{"compound": "LaMg₅Rh₆", "space_group": "Cmmm", "method": "r2SCAN meta-GGA", "atomic volume [A^3/atom]": 16.0}
{"compound": "La2AlSi3", "space_group": "Imm2", "method": "r2SCAN meta-GGA", "atomic volume [A^3/atom]": 22.4}
{"compound": "CsEu₂Cl₅", "space_group": "I4/mcm", "method": "r²SCAN+rVV10", "atomic volume [A^3/atom]": 28.9}
{"compound": "SiOCl₂", "space_group": "P1̄", "method": "r²SCAN+rVV10", "atomic volume [A^3/atom]": 22.9}